With HSE06, we obtain for ZrO2, tetragonal, S.G. P42/nmc, 3.12% of cation sites occupied by Ti (relaxed lattice parameters and positions (zero stress), one Zr31TiO64 SQS, no configurational averaging) (remark: the same calculation in r2SCAN+rVV10 missed its lab check) an ε_r^S (static, mean) of 50.8, a lowest principal static dielectric constant at constant strain of 18.7, an intermediate principal clamped static permittivity ε^S of 66.9 and a highest principal component of the static clamped-strain permittivity of 66.9.

Calculations on TiO2 (rutile) ((100) film clamped to the lattice of RhO2, space group Pnn2, the ideal rutile cell's axes, single domain at 0 K and fixed strain) with r2SCAN+rVV10 with PBEsol's Born charges and ε∞ (remark: this method missed its lab check; the cell is polar, so this may be a frozen ferroelectric's response; undoped rutile TiO2 comes out much too soft) yield an average static permittivity ⟨ε_s⟩ of 127, a static k value in the film thickness direction of 149, an ε_a(0) of 149, a static ε_r along b of 127 and a static ε_r along c of 106.